triclinic Re<sub>2</sub>W<sub>2</sub>SSe<sub>7</sub> (P1), neutral vacant selenium site (site 6 of 7), 24-atom cell by DFT (r2SCAN) => density of states within about 0.4 eV of the Fermi level 0.319 states/eV per atom
MgLaPt (P31m) by r2SCAN+SOC => density of states within about 0.4 eV of the Fermi level 0.685 states/eV per atom
rhombohedral In<sub>2</sub>Ti<sub>2</sub>N (R-3m), neutral indium-on-titanium antisite defect, 35-atom cell by HSEsol => density of states within about 0.4 eV of the Fermi level 0.328 states/eV per atom
cubic AlFeMnTi (F-43m) by DFT (PBEsol) => density of states within about 0.4 eV of the Fermi level 0.851 states/eV per atom, spin polarisation near the Fermi level -75.58 %, largest spin moment on one atom 1.507 μB
orthorhombic CoFe<sub>7</sub>B<sub>4</sub> (Amm2) by BEEF-vdW => density of states within about 0.4 eV of the Fermi level 0.764 states/eV per atom, spin polarisation near the Fermi level -28.01 %, largest spin moment on one atom 2.192 μB
monoclinic Ga<sub>3</sub>B<sub>5</sub>N<sub>4</sub>As<sub>4</sub> (Cm), neutral vacant nitrogen site (site 1 of 4), 32-atom cell by AM05 => density of states within about 0.4 eV of the Fermi level 0.111 states/eV per atom
CaRh2 (Fd-3m), Cd substituting for Ca, 1 in 8 by DFT (r2SCAN) => density of states within about 0.4 eV of the Fermi level 0.907 states/eV per atom
tetragonal InZn<sub>3</sub>Pt<sub>4</sub>Sr<sub>2</sub> (P-4m2), neutral strontium-on-platinum antisite defect (site 1 of 3), 30-atom cell by r2SCAN+SOC => density of states within about 0.4 eV of the Fermi level 0.396 states/eV per atom
monoclinic IrRuY<sub>4</sub> (C2/c), gold substitutional on iridium, 1 in 4 by HSEsol => density of states within about 0.4 eV of the Fermi level 0.668 states/eV per atom
hexagonal NiCa<sub>6</sub>As<sub>2</sub> (P-62m) by MS-B86bl => density of states within about 0.4 eV of the Fermi level 0.513 states/eV per atom
Zr5Sn3 (P63/mcm) by SOGGA => density of states within about 0.4 eV of the Fermi level 0.663 states/eV per atom
NbVNi (Amm2), Ta substituting for V (site 1 of 3), 1 in 12 by HSE03 => density of states within about 0.4 eV of the Fermi level 0.837 states/eV per atom
Zr2TiC3 (I4/mmm), neutral Zr vacancy, 30-atom cell by DFT (r2SCAN) => density of states within about 0.4 eV of the Fermi level 0.263 states/eV per atom
cubic TaZrK<sub>2</sub>O<sub>6</sub> (Fm-3m) by HSE12 => density of states within about 0.4 eV of the Fermi level 0.365 states/eV per atom
rhombohedral MoTiC<sub>2</sub> (R-3m) by LDA (VWN) => density of states within about 0.4 eV of the Fermi level 0.361 states/eV per atom
tetragonal Pt<sub>5</sub>YAs (P4/mmm), phosphorus substitutional on arsenic, 1 in 4 by r2SCAN+SOC => density of states within about 0.4 eV of the Fermi level 0.255 states/eV per atom
Pd3B (Pnma), Ag substituting for Pd (13-fold site), 1 in 24 by vdW-DF2 => density of states within about 0.4 eV of the Fermi level 0.376 states/eV per atom
cubic InPdBa (P2<sub>1</sub>3) by hybrid DFT (HSE06) => density of states within about 0.4 eV of the Fermi level 0.547 states/eV per atom
trigonal Al<sub>2</sub>CrTa<sub>3</sub>C<sub>2</sub> (P3m1) by DFT (PBEsol) => density of states within about 0.4 eV of the Fermi level 0.459 states/eV per atom
monoclinic SnRh<sub>6</sub>Mg<sub>5</sub> (C2/m), neutral carbon interstitial, 36-atom cell by rev-vdW-DF2 => density of states within about 0.4 eV of the Fermi level 0.352 states/eV per atom
BiSbAs2 (Pm), neutral Bi-on-Sb antisite, 32-atom cell by r2SCAN+SOC => density of states within about 0.4 eV of the Fermi level 0.147 states/eV per atom
trigonal Al<sub>6</sub>Cu<sub>2</sub>NiPt (P3m1), gallium substitutional on aluminum (site 6 of 6), 1 in 24 by r2SCAN+rVV10+SOC (remark: doubtful) => density of states within about 0.4 eV of the Fermi level 0.185 states/eV per atom
orthorhombic Zr<sub>2</sub>MgN<sub>3</sub> (Pnma), copper substitutional on magnesium, 1 in 8 by DFT (r2SCAN) => density of states within about 0.4 eV of the Fermi level 0.158 states/eV per atom
orthorhombic AgCo<sub>3</sub> (Pmmn) by PBEsol+SOC => density of states within about 0.4 eV of the Fermi level 1.163 states/eV per atom, largest spin moment on one atom 1.755 μB, largest orbital moment on one atom, in size 0.092 μB